chalcopyrite AgGaS$_2$ in #122 was studied in r²SCAN, where its density equals 4.66 g/cm³, its energy above competing phases equals -71 meV/atom and its cohesive energy equals 3.54 eV/atom. When AgGaS2 (I-42d) is measured, the density is 4.58 g/cm³. As3Se2S in P-3m1 was studied in vdW-DF-cx, where its density equals 5.32 g/cm³, its energy above competing phases equals 2 meV/atom and its states at Fermi level equals 0.01 per eV per atom. Within r²SCAN, Nb$_2$Fe$_3$Co(11-23) in #194 is found to have a surface energy of 2.76 J/m². ErInO$_3$ in #185 was studied in r2SCANh, of the electrons alone, at long wavelengths, where its birefringence equals 0.029 and its refractive index equals 1.966. Within r2SCAN+U, NiB4O7 in Cmcm is found to have a calculated band gap of 3.62 eV. Within r2SCAN+rVV10, for the best-conducting or the mean polarisation, Hf$_3$GaN in #63 (remark: above a zero of ε1 at 1.62 eV that is too damped to count) is found to have an energy of the lowest plasmon for the best-conducting or the mean polarisation of 16.90 eV. Mg$_6$SeS$_5$ in #12 was studied in Boltzmann equation in the hybrid HSE06, where its ratio of the best direction's lattice thermal conductivity to the worst's at 300 K by the Boltzmann equation in HSE06 equals 1.16, its lattice thermal conductivity in its worst direction at 300 K by the Boltzmann equation in HSE06 equals 5.46 W/(m K), its mean width of the phonons, as a share of their frequency, at 300 K by the Boltzmann equation in HSE06 equals 1.97 % and its mean lattice thermal conductivity in HSE06 at 300 K equals 5.82 W/(m K). Within Boltzmann equation in the hybrid HSE06, V(PO4)F in C2/c is found to have a share of the lattice thermal conductivity that is tunnelling between modes at 300 K by the Boltzmann equation in HSE06 of 5.10 % and a mean width of the phonons, as a share of their frequency, at 300 K by the Boltzmann equation in HSE06 of 1.53 %. Within anisotropic Eliashberg theory in r2SCAN, LaTc$_2$Ge$_2$ in #12 is found to have a superconducting temperature by anisotropic Eliashberg theory in r2SCAN of 0.9 K. Mg$_3$ZnTe$_4$ in #121 was studied in r2SCAN+rVV10 with independent particles and G0W0's gap, where absorption reaches 1 per μm, where its photon energy at which absorption reaches 1 per μm equals 3.69 eV. Within r²SCAN, Nb$_3$Au$_2$(001) in #139 is found to have a surface energy of 1.62 J/m². Within r2SCAN+rVV10, Ag$_2$GeTe$_2$S(110) in #36 is found to have a surface energy of 0.33 J/m². Within r²SCAN, K$_2$Te in #225 is found to have a lattice thermal conductivity in its best direction at 300 K by the Boltzmann equation in r2SCAN of 2.52 W/(m K). AgCd$_2$AlS$_4$ in #121 was studied in r2SCAN+rVV10, where its shear modulus equals 18 GPa and its Young's modulus equals 49 GPa. Within r²SCAN, beta-MoSi$_2$ in #180 is found to have a bulk modulus of 222 GPa. Experiment gives MoSi2 (tetragonal, I4/mmm) a bulk modulus of 188.7 GPa (298 K, sample density 5.966 g/cm3, about 95% dense). Within r2SCAN0, BaSr$_2$O$_3$ in #164 is found to have an electronic permittivity of 3.35, a lowest optical vibration at Γ of 70 cm⁻¹ and a highest vibration at Γ, with the longitudinal shift of 467 cm⁻¹. Mg$_3$ZnO$_4$ in #8 was studied in r2SCAN+rVV10, where its largest coupling of a longitudinal thickness vibration equals 24.7 %, its largest longitudinal piezoelectric strain coefficient equals 26.7 pC/N, its largest longitudinal piezoelectric stress coefficient equals 1.77 C/m², its largest transverse coefficient e31,f of a clamped film equals 1.92 C/m², its largest longitudinal piezoelectric voltage coefficient equals 211.9 mV m/N and its largest harvesting figure e31,f²/ε equals 43.8 GPa. LuNi$_5$(11-21) in #191 was studied in r²SCAN, where its work function equals 4.32 eV. Y$_2$Nb$_2$C$_3$ in #12 was studied in r²SCAN, where its London penetration depth without defects in r2SCAN, with any correction for spin-orbit coupling equals 73 nm, its coherence length without defects in r2SCAN, with any correction for spin-orbit coupling equals 1036 nm, its product of λ and the phonons' mean square energy in r2SCAN, with any correction for spin-orbit coupling equals 708 meV², its logarithmic mean energy of the phonons that couple in r2SCAN, with any correction for spin-orbit coupling equals 32.6 meV and its depairing current density without defects equals 1.8 MA/cm². Within HSE06, PrGaO3 in R-3c is found to have a lattice thermal conductivity in its best direction at 300 K by the Boltzmann equation in HSE06 of 2.90 W/(m K). Within r2SCAN+rVV10, Hf$_4$PdC$_3$ in #194 (temperature: 300, grain: 20) (remark: without scattering by electrons; metallic, and in good metals electrons carry most of the heat; the lattice part leaves out scattering by electrons, so may be too high) is found to have a lattice thermal conductivity in its best direction at 300 K by the Boltzmann equation in r2SCAN of 9.71 W/(m K), a mean lattice thermal conductivity with one isotope of each element at 300 K by the Boltzmann equation in r2SCAN of 7.98 W/(m K), a lattice thermal conductivity along a at 300 K by the Boltzmann equation in r2SCAN of 9.71 W/(m K), a lattice thermal conductivity along b at 300 K by the Boltzmann equation in r2SCAN of 9.71 W/(m K) and a lattice thermal conductivity along c at 300 K by the Boltzmann equation in r2SCAN of 3.72 W/(m K). PbZn$_2$SiN$_4$ in #31 (temperature: 300, mass of: Pb, mass: 118.7) was studied in Boltzmann equation in the hybrid HSE06, with Pb's mass set to 118.7, where its share of the lattice thermal conductivity that is tunnelling between modes at 300 K by the Boltzmann equation in HSE06, with one element's mass changed equals 0.49 %, its share of the heat-carrying phonons' scattering that is by four-phonon collisions at 300 K by the Boltzmann equation in HSE06, with one element's mass changed equals 3.8 %, its free path beyond which half of the heat is carried at 300 K by the Boltzmann equation in HSE06, with one element's mass changed equals 390.3 nm, its lattice thermal conductivity along a at 300 K by the Boltzmann equation in HSE06, with one element's mass changed equals 33.76 W/(m K), its lattice thermal conductivity along b at 300 K by the Boltzmann equation in HSE06, with one element's mass changed equals 26.70 W/(m K) and its lattice thermal conductivity along c at 300 K by the Boltzmann equation in HSE06, with one element's mass changed equals 34.08 W/(m K). Within rev-vdW-DF2, HfZr$_2$Se$_6$ in #164 is found to have a net moment of 0.00 μB per atom. Within r2SCAN, Reuss's bound at 300 K, Y$_2$Ni$_2$Al in #71 is found to have a Reuss bulk modulus at 300 K by r2SCAN of 91.0 GPa.